First-principles data

scalar-relativistic PBE0 predicts that a two-atom system of uncharged Cu and Sn in free space (zero of energy at infinitely separated atoms, lowest electronic state obtained) (remark: not checked against measurements) has an interaction energy (1.3 Å apart) of 38.93 eV, an interaction energy (1.4 Å apart) of 24.31 eV, an interaction energy (1.5 Å apart) of 15.04 eV, an interaction energy (1.6 Å apart) of 9.074 eV, an interaction energy (1.8 Å apart) of 2.338 eV and an interaction energy (2 Å apart) of -0.512 eV. HSE06 hybrid DFT predicts that v_Ga–Si_Ga in wurtzite gallium nitride in P63mc (charge +1, spin 3/2, about C1 symmetry, nucleus: Ga with 4 N at 1.92 to 1.98 Å, 5.16 Å from the atom with the most spin) (remark: a state with opposed spins is lower; the ground state is unsure; the isotropic part lacks core polarization) has an isotropic ⁶⁹Ga hyperfine coupling a of -37.8 MHz and an axial ⁶⁹Ga hyperfine coupling b (A∥ = a + 2b) of -0.38 MHz. r2SCAN meta-GGA predicts that O_i–Mg_Zn in IGZO in P2/m (ordered-cation model, ground-state structure for each q) (remark: the pair may not be bound; one charge would lose its carrier to a band; not checked against measurements) has a transition level above valence band (+1/0) of -0.09 eV, a pressure coefficient of the transition level's height above the valence band (+1/0) of -13 meV/GPa and a pressure coefficient of the transition level's depth below the conduction band (+1/0) of 33 meV/GPa. DFT-LDA gives wurtzite AlN in which Zn replaces 18.8% of the cations and 6.25% of the N sites are left vacant for charge compensation (zero stress, single Al39Zn9N45 SQS, monodomain state) (remark: not checked against measurements) an elastic constant C11 of 313 GPa, an elastic constant C12 of 125 GPa, an elastic constant C13 of 103 GPa, an elastic constant C33 of 298 GPa and an elastic constant C44 of 88 GPa.